First-principles data

According to r2SCAN+D3(BJ), the point defect In_As^{0} (site 3 of 8) in ordered In0.625Al0.375As (#6) (32-atom cell, chemical potentials of the pure elements) (remark: doubtful: it includes the strain energy of another functional's geometry) has a formation energy E_f of 2.6 eV.

According to PBEsol, a neutral C-on-N antisite (site 2 of 3) in TaMo3CN3 (P3m1) (32-atom cell, from the pure elements) has a formation energy E_f of 0.9 eV.

At the PBEsol level, the point defect Ti_Al^{0} in Ti2Al2BaO8 (#147) (26-atom cell, chemical potentials of the pure elements) shows a formation energy E_f of 1.0 eV.

At the PBEsol level, the point defect V_O^{0} (site 2 of 3) in MoCaSiO5 (#15) (32-atom cell, chemical potentials of the pure elements) shows a formation energy E_f of 5.3 eV.

At the SevenNet-0 (machine-learned potential) level, the point defect Sb_Ga^{0} in Ga3Pb3Ge2SbO14 (#150) (46-atom cell, chemical potentials of the pure elements) shows a formation energy E_f of 2.5 eV.

According to r2SCAN+rVV10, the point defect Ru_Ni^{0} (site 2 of 3) in Al4Ni3Ru3Nb2 (#1) (36-atom cell, chemical potentials of the pure elements) has a formation energy E_f of -0.5 eV.

According to HSE06, the point defect V_Sn^{0} in SnMnY2O6 (#146) (40-atom cell, chemical potentials of the pure elements) (remark: doubtful: it includes the strain energy of another functional's geometry) has a formation energy E_f of 4.5 eV.

According to MACE-MPA-0 (machine-learned potential), the point defect V_Ir^{0} in RhIr3Y2 (#166) (24-atom cell, chemical potentials of the pure elements) has a formation energy E_f of 2.4 eV.